Computed values

formula; space group; case; method; remark; result
CGeSi2; #160; -; RPBE+D3; -; "DOS within ~0.2 eV of EF 0.214 states/eV per atom; mean Fermi velocity ⟨vF⟩ 6.064 10⁵ m/s"
Ga2InN4Y; #47; under 5 GPa pressure; vdW-DF; doubtful; DOS within ~0.2 eV of EF 0.149 states/eV per atom
BGaNSb; #31; -; MS2; -; DOS within ~0.2 eV of EF 0.080 states/eV per atom
TaMoN2; P3m1; +1% uniaxial strain along [0001]; PBEsol; -; "DOS within ~0.2 eV of EF 0.319 states/eV per atom; energy relative to the unstrained structure 2.085 meV atom⁻¹; σ_uniaxial (tensile > 0) 6.626 GPa"
epsilon-NTi2; -; biaxially strained by -2.4% in the (001) plane, cell otherwise fixed; optB88-vdW; -; DOS within ~0.2 eV of EF 0.489 states/eV per atom
AgN4Sc2Ti; #187; (0001) biaxial strain, ε = -1.5%; SCAN; -; DOS within ~0.2 eV of EF 0.128 states/eV per atom
Fe2Ta; #227; -; r2SCAN; -; "DOS within ~0.2 eV of EF 1.017 states/eV per atom; electron spin polarization in an energy window around EF 24.14 %; largest atomic spin magnetic moment 2.163 μ_B"
full-Heusler Fe2SnTi; -; -; vdW-DF-cx; -; "DOS within ~0.2 eV of EF 0.273 states/eV per atom; mean Fermi velocity ⟨vF⟩ 1.512 10⁵ m/s"